Calculated properties

Q: What does r²SCAN give for Zr$_{2}$PtSi$_{2}$ (Immm, orthorhombic)?
A: The net magnetic moment is 0.00 μB per atom.

Q: What does r2SCANh give for BaSc$_{2}$(SO$_{3}$)$_{4}$ (P$\bar{1}$, triclinic)?
A: The net magnetic moment is 0.00 μB per atom.

Q: What does r²SCAN give for Sc$_{2}$ReSi$_{2}$ (P4/mbm, tetragonal)?
A: The net magnetic moment is 0.00 μB per atom.

Q: What does r2SCAN+rVV10 give for SrPb$_{2}$SnTe$_{4}$ (R$\bar{3}$m, rhombohedral)?
A: The net magnetic moment is 0.00 μB per atom.

Q: What does r²SCAN give for cubic Laves phase CaPd$_{2}$?
A: The net magnetic moment is 0.00 μB per atom.

Q: What does r2SCAN+rVV10 give for LiRh$_{2}$Sb (Fm$\bar{3}$m, cubic)?
A: The net magnetic moment is 0.00 μB per atom.

Q: What does r2SCAN+rVV10 give for wurtzite zinc monoselenide (P6$_{3}$mc, hexagonal)?
A: The net magnetic moment is 0.00 μB per atom.

Task: estimate the r2SCAN+rVV10 result for dithorium triselenide (Pnma, orthorhombic) (remark: the magnetic order is undecided).
Answer: net magnetic moment 0.06 μB per atom

Q: What does r²SCAN give for Y$_{3}$GeSe$_{2}$ (Immm, orthorhombic)?
A: The net magnetic moment is 0.00 μB per atom.

Q: What does r²SCAN give for BaLaSb (I4/mmm, tetragonal) (remark: the magnetic order is undecided)?
A: The net magnetic moment is 0.25 μB per atom.

Task: estimate the r²SCAN result for AgZn$_{2}$InPo$_{4}$ (I$\bar{4}$, tetragonal).
Answer: net magnetic moment 0.00 μB per atom

Q: What does r²SCAN give for LaHfPd6 (Fm-3m)?
A: The net magnetic moment is 0.00 μB per atom.